At the HSE06 level, substitutional Ga in C in Fd-3m, #227 (charge 0, spin 1/2, about C3v symmetry, nucleus: C with 4 C at 1.53 to 1.54 Å, 3.72 Å from the atom with the most spin, mean of 3 alike) shows a ¹³C isotropic hyperfine parameter a<sub>iso</sub> of 3.66 MHz, a dipolar part of the ¹³C hyperfine interaction, (A∥ − A<sub>iso</sub>)/2 of 1.51 MHz, a spin-up minus spin-down electron count in the atom's Voronoi cell of 0.009 electrons, a s contribution to the site's PAW-sphere spin magnetisation of 0.001 electrons and a site-projected net spin of p character (PAW sphere) of 0.006 electrons.
At the r2SCAN on HSE06 geometries level, the C–C complex (C<sub>N</sub>–C<sub>N</sub>) in AlN (charge -1, spin 1/2, about Cs symmetry, nucleus: C with 4 Al at 1.91 to 1.96 Å, part of the defect, 2.99 Å from the atom with the most spin) (remark: in a test radical the isotropic part was over 25% off the all-electron value) shows a ¹³C isotropic hyperfine parameter a<sub>iso</sub> of 64.1 MHz and a dipolar part of the ¹³C hyperfine interaction, (A∥ − A<sub>iso</sub>)/2 of 34.5 MHz.
At the DD-PBE0 on HSE06 geometries level, Mg on Si's site next to Mg on Si's site in 4H-SiC in P63mc (4H polytype, charge 0, spin 2, on the hexagonal site of Si and the quasi-cubic site of Si, about C1 symmetry, nucleus: C with 3 Si at 1.84 to 1.85 Å and 1 Mg at 2.11 Å, 3.25 Å from the atom with the most spin) (remark: a state with opposed spins is lower; the ground state is unsure) shows a ¹³C isotropic hyperfine parameter a<sub>iso</sub> of 7.95 MHz, a dipolar part of the ¹³C hyperfine interaction, (A∥ − A<sub>iso</sub>)/2 of 5.79 MHz and a spin-up minus spin-down electron count in the atom's Voronoi cell of 0.262 electrons.
According to PBEsol on HSE06 geometries, the C–Zr complex (C<sub>O</sub>–Zr<sub>Al</sub>) in α-Al<sub>2</sub>O<sub>3</sub> in R-3c, #167 (charge 0, spin 1/2, about C1 symmetry, nucleus: C with 3 Al at 1.92 to 2.01 Å and 1 Zr at 2.04 Å, part of the defect and with the most spin) has a ¹³C isotropic hyperfine parameter a<sub>iso</sub> of 49.2 MHz, a dipolar part of the ¹³C hyperfine interaction, (A∥ − A<sub>iso</sub>)/2 of 61.4 MHz and a spin-up minus spin-down electron count in the atom's Voronoi cell of 0.690 electrons.
At the HSE06 level, C on O's site next to Cl on O's site in monoclinic ZrO2 in P21/c (charge 0, spin 1/2, on the O site with 4 Zr at a mean 2.21 Å and the O site with 3 Zr at a mean 2.09 Å, about C1 symmetry, nucleus: C with 4 Zr at 2.20 to 2.31 Å and 1 Cl at 2.49 Å, part of the defect and with the most spin) (remark: this charge is never the stable one) shows a ¹³C isotropic hyperfine parameter a<sub>iso</sub> of 28.2 MHz, a dipolar part of the ¹³C hyperfine interaction, (A∥ − A<sub>iso</sub>)/2 of 56.3 MHz, a spin-up minus spin-down electron count in the atom's Voronoi cell of 0.655 electrons, a s contribution to the site's PAW-sphere spin magnetisation of 0.015 electrons and a site-projected net spin of p character (PAW sphere) of 0.325 electrons.
At the DD-PBE0 on HSE06 geometries level, the C–Li complex (C<sub>O</sub>–Li<sub>Ga</sub>) in beta-Ga<sub>2</sub>O<sub>3</sub> in C2/m, #12 (charge +1, spin 1/2, on the Ga site with 6 O at a mean 2.00 Å and the O site with 4 Ga at a mean 2.01 Å, about Cs symmetry, nucleus: C with 2 O at 1.39 Å, 1 Ga at 2.01 Å and 1 Li at 2.11 Å, part of the defect and with the most spin) (remark: this charge is never the stable one) shows a ¹³C isotropic hyperfine parameter a<sub>iso</sub> of 155 MHz, a dipolar part of the ¹³C hyperfine interaction, (A∥ − A<sub>iso</sub>)/2 of 69.4 MHz and a spin-up minus spin-down electron count in the atom's Voronoi cell of 0.605 electrons.